Simulation summary

* triclinic C23H28NO3P [P1]: r2SCAN+rVV10 n-type DOS effective mass 7.4 m_0, 300 K effective density of conduction-band states N_C 5.1e+20 cm⁻³, energy separation to the next conduction band 0.35 eV, m_h* 13 m_0, valence band DOS mass 9.7 m_0, valence-band effective DOS at 300 K 7.6e+20 cm⁻³
* tetragonal HfGeO4 (hafnium germanate) [I41/amd]: r2SCAN meta-GGA n-type DOS effective mass 0.49 m_0, 300 K effective density of conduction-band states N_C 8.5e+18 cm⁻³, energy separation to the next conduction band 1.33 eV, m_h* 2.6 m_0, valence band DOS mass 4.3 m_0, valence-band effective DOS at 300 K 2.2e+20 cm⁻³
* tetragonal Fr2NiH4 [P42/mnm]: r2SCAN meta-GGA n-type DOS effective mass 2.5 m_0, 300 K effective density of conduction-band states N_C 9.7e+19 cm⁻³, energy separation to the next conduction band 0.03 eV, m_h* 19 m_0, valence band DOS mass 17 m_0, valence-band effective DOS at 300 K 1.7e+21 cm⁻³
* monoclinic Hg2PCl2 [C2/m]: r2SCAN+rVV10 n-type DOS effective mass 0.54 m_0, 300 K effective density of conduction-band states N_C 1e+19 cm⁻³, energy separation to the next conduction band 0.98 eV, m_h* 1.2 m_0, valence band DOS mass 2.4 m_0, valence-band effective DOS at 300 K 9.4e+19 cm⁻³
* orthorhombic Bi6Cr2O15 [Ccc2]: r2SCAN meta-GGA n-type DOS effective mass 3.6 m_0, 300 K effective density of conduction-band states N_C 1.7e+20 cm⁻³, energy separation to the next conduction band 0.05 eV, m_h* 12 m_0, valence band DOS mass 8.5 m_0, valence-band effective DOS at 300 K 6.2e+20 cm⁻³
* orthorhombic KTl3Br4 [Cmmm]: r2SCAN+rVV10 n-type DOS effective mass 0.50 m_0, 300 K effective density of conduction-band states N_C 9e+18 cm⁻³, energy separation to the next conduction band 0.24 eV, m_h* 0.42 m_0, valence band DOS mass 0.53 m_0, valence-band effective DOS at 300 K 9.8e+18 cm⁻³
* triclinic K3In(IO3)6 [P-1]: r2SCAN meta-GGA n-type DOS effective mass 2.3 m_0, 300 K effective density of conduction-band states N_C 8.7e+19 cm⁻³, energy separation to the next conduction band 0.27 eV, m_h* 5.2 m_0, valence band DOS mass 5.5 m_0, valence-band effective DOS at 300 K 3.2e+20 cm⁻³
* BaCu3GaS4 [P3221]: r2SCAN meta-GGA n-type DOS effective mass 0.20 m_0, 300 K effective density of conduction-band states N_C 2.2e+18 cm⁻³, energy separation to the next conduction band 0.57 eV, m_h* 1.9 m_0, valence band DOS mass 2.3 m_0, valence-band effective DOS at 300 K 8.8e+19 cm⁻³
* orthorhombic Na2TlCl5 [Cmcm]: r2SCAN+rVV10 n-type DOS effective mass 0.69 m_0, 300 K effective density of conduction-band states N_C 1.4e+19 cm⁻³, energy separation to the next conduction band 0.42 eV, m_h* 1.1 m_0, valence band DOS mass 4.3 m_0, valence-band effective DOS at 300 K 2.3e+20 cm⁻³
* K2CdBe2S4 [C2/m]: r2SCAN meta-GGA n-type DOS effective mass 4.0 m_0, 300 K effective density of conduction-band states N_C 2e+20 cm⁻³, energy separation to the next conduction band 1.13 eV, m_h* 0.88 m_0, valence band DOS mass 2.1 m_0, valence-band effective DOS at 300 K 7.5e+19 cm⁻³
* monoclinic Rb2NaBiCl6 [P21/c]: r2SCAN+rVV10 n-type DOS effective mass 1.1 m_0, 300 K effective density of conduction-band states N_C 2.7e+19 cm⁻³, energy separation to the next conduction band 0.03 eV, m_h* 6.5 m_0, valence band DOS mass 9.0 m_0, valence-band effective DOS at 300 K 6.8e+20 cm⁻³
* CaIrF6 [R-3]: r2SCAN meta-GGA n-type DOS effective mass 5.7 m_0, 300 K effective density of conduction-band states N_C 3.4e+20 cm⁻³, CB1–CB2 separation within the CBM spin channel 2.90 eV, energy separation to the opposite-spin conduction band minimum 2.72 eV, m_h* 13 m_0, valence band DOS mass 17 m_0